Computed values

When Au₃MgZn₂ (P3̄m1) is calculated with DFT-PBE (remark: doubtful: it includes the strain energy of another functional's geometry), the mixing enthalpy with respect to Pm3̄m AuZn and Pm3̄m AuMg is -13.13 meV atom⁻¹.